[r²SCAN] Li4Sm3Ge4 (Immm): number of electrons in occupied 5d states per Sm atom = 2.2, DOS-weighted average of E − E_F over occupied Sm 5d states = -1.80 eV, number of electrons in occupied 4s states per Ge atom = 1.4, DOS-weighted average of E − E_F over occupied Ge 4s states = -7.88 eV, number of electrons in occupied 4p states per Ge atom = 3.4, DOS-weighted average of E − E_F over occupied Ge 4p states = -1.65 eV